r²SCAN gives Ni8InAu3Zn4 in Immm a formation energy of -0.1 eV/atom.
r²SCAN gives rhombohedral intermetallic ScPdCuNi$_3$ in R3m a density of states within about 0.4 eV of the Fermi level of 1.105 states/eV per atom and an energy of mixing from ScPdNi4 and ScPdCu4 in the F-43m structure of 3.533 meV/atom.
MVS predicts that a (110) slab of tetragonal intermetallic HfNbMn$_2$ in P4/mmm (8.7 Å thick layer) (remark: doubtful) has a work function of 4.4 eV.
HSE gives a neutral Pd-on-Te antisite in TaPd6Te in P4/mmm (32-atom cell) a density of states within about 0.4 eV of the Fermi level of 0.333 states/eV per atom.
r2SCAN+D3(BJ)-ATM gives hafnium replacing palladium in Cu3Au-type PdCu$_3$ (site fraction 1/8) a substitution energy of 0.4 eV.
LDA gives cadmium replacing indium (site 3 of 3) in triclinic In$_6$AlPSb$_6$ in P1 (site fraction 1/12) (remark: doubtful: it includes the strain energy of another functional's geometry) a substitution energy of 0.5 eV.
HSE gives a (10-11) slab of trigonal barium bismuth oxide (BaBi$_2$O$_6$) in P-31m (14.8 Å thick layer) a calculated band gap of 2.7 eV. Experiment gives bulk BaBi2O6 (P-31m) an optical gap of 1.93 eV (diffuse reflectance).
GGA-PBEsol predicts that the (010) surface of CuSnBiTe3 in P21/m (8.5 Å film) has an ionization potential of 4.7 eV.
r2SCAN+SOC gives neutral copper on the antimony site in tetragonal Cu$_3$SbTe$_4$ in I-42m (40 atoms per supercell, pure elements as reference) (remark: doubtful: it includes the strain energy of another functional's geometry) a formation energy of 0.2 eV.
vdW-DF2 gives a neutral copper monovacancy in rhombohedral intermetallic Mg$_2$IrCu$_3$ in R-3m (24-atom host supercell) a density of states within about 0.4 eV of the Fermi level of 0.426 states/eV per atom.
r²SCAN predicts that a (100) slab of tetragonal intermetallic AgAl$_3$ in P4/nmm (8.6 Å thick layer) has a mean distance to the nearest neighbour of 2.724 Å, a distance between the film's outermost nuclei of 7.093 Å and a shortest distance between two atoms of 2.691 Å.
PET-OMat-S (machine-learned potential) gives rhombohedral ZnInAsTe in R3m a formation energy of -0.3 eV/atom.